PBEsol gives rhombohedral SrYB2O6 [R-3] a ΔE_f of -2.77 eV/atom.

r2SCAN+rVV10 predicts that monoclinic Sc6Cr2InS3 [C2/m] (remark: not the ground state) has a ΔE_f of -1.03 eV/atom.

WC gives cubic RhPS [P213] (remark: doubtful: it includes the strain energy of another functional's geometry) a ΔE_f of -0.84 eV/atom.

LDA gives tetragonal SnGe7 [I-42m] (remark: doubtful: it includes the strain energy of another functional's geometry) a ΔE_f of 0.18 eV/atom.

rVV10 predicts that trigonal Ti2PtS4Se2 [P3m1] has a ΔE_f of -1.02 eV/atom.

rev-vdW-DF2 predicts that rhombohedral As4Se3 [R-3m] has a ΔE_f of -0.09 eV/atom.

HSE06 predicts that trigonal Ti3MoCu2 [P-3m1] (remark: doubtful: it includes the strain energy of another functional's geometry) has a ΔE_f of -0.01 eV/atom.

r2SCAN+rVV10 predicts that SrPt2B2C [I4/mmm] has a ΔE_f of -0.58 eV/atom.

OFR2 gives hexagonal V2W3C2N3 [P-6m2] a ΔE_f of -0.61 eV/atom.

HSE06 gives CaYCuGa [F-43m] a ΔE_f of -0.36 eV/atom.

HSE06 gives LaRuAsO [P4/nmm] (remark: doubtful: it includes the strain energy of another functional's geometry) a ΔE_f of -2.06 eV/atom.

r2SCAN+SOC predicts that tetragonal LuRuIrGa2 [I-4m2] has a ΔE_f of -0.58 eV/atom.